| compound | space group | system | theory | remark | weakest principal silicon-29 hyperfine coupling [MHz] | median-magnitude eigenvalue of A(²⁹Si) [MHz] | ²⁹Si HF tensor principal value Aii (largest in magnitude) [MHz] |
|---|---|---|---|---|---|---|---|
| diamond cubic Si | Fd-3m | Au on Si's site next to interstitial Na, charge +1, spin 1/2, about Cs symmetry, nucleus: Si with 3 Si at 2.28 to 2.47 Å, 1 Au at 2.49 Å and 1 Na at 2.57 Å, 3.84 Å from the atom with the most spin | HSE06 | the ground state is unsure; rough, as it's sensitive to the k-mesh; the isotropic part lacks core polarization | 21.2 | 22.9 | 34.4 |